First-principles data

crystal, symmetry, case, method, remark, result
TlAsTe2, R3m, "(11-20) surface, 6.2 Å film", HSE06 hybrid DFT, -, surface energy 0.2 J/m2
SnNi₂Sc₅, "Fmmm, no. 69", "palladium-for-nickel substitution (PdNi), 1-in-8 replacement", DFT-LDA, doubtful: it includes the strain energy of another functional's geometry, substitution energy -0.7 eV
α-ditantalum carbide, "P-3m1, no. 164", "chlorine-for-carbon substitution (ClC), x_Cl = 16.7%", r2SCAN meta-GGA, -, lattice constant a 3.158 Å; lattice constant c 4.966 Å; mean distance from the doped site to its 6 nearest neighbours 2.383 Å; change in volume per atom 3.564 %
InAl3P2As2, P1, "Sb substituting for P (next to 3 Al and 1 In), 1 in 12", B1WC, -, calculated widest gap near the Fermi level 1.834 eV; calculated gap between filled and empty levels 1.834 eV
Zn₃Cd₃S₄Se₂, "Cm, no. 8", -, BEEF-vdW, -, formation energy -0.7 eV/atom
PbMgSSe, "P-6m2, no. 187", "(11-20) slab, film 10.0 angstroms in thickness", DFT (PBEsol), -, electron affinity 4.1 eV
Cd₂SSe, "Pm, no. 6", "indium-for-cadmium substitution (InCd) (site 1 of 6), 1-in-12 replacement", r2SCAN meta-GGA, -, substitution energy 0.9 eV
Y2Rh4AlGe3, P-4m2, -, PET-OMAD-S (machine-learned potential), -, formation energy -0.9 eV/atom